Simulation summary

## GaAl4Se7 [No. 31], neutral Al-site vacancy (V_Al) (site 1 of 2), supercell of 24 atoms
DFT (PBEsol) results
remark: doubtful: the average over energy may be far from the value at the Fermi level itself, and can even change the other way
DOS within ~0.4 eV of E_F: 0.166 states/eV per atom

## HfCoNiSi3 [No. 160], Au on the Ni site (Au_Ni), 1 in every 4 substituted
r2SCAN meta-GGA results
length of lattice vector a: 3.899 Å
unit-cell edge length c: 19.94 Å
mean dopant–neighbour distance over the 7 closest atoms: 2.632 Å
per-atom volume change ΔV/V_0: 1.088 %